Q: What does PBE+D3 give for monoclinic AlAs3GaIn in Cc, monoclinic (remark: doubtful: it includes the strain energy of another functional's geometry)?
A: The energy of mixing from In2GaAs3 and Al2GaAs3 in the Imm2 structure is 1.913 meV/atom.

Task: estimate the PBE result for triclinic Al3As6Ga2In in P1, triclinic.
Answer: energy of mixing from In2GaAs3 and Al2GaAs3 in the Imm2 structure 5.380 meV/atom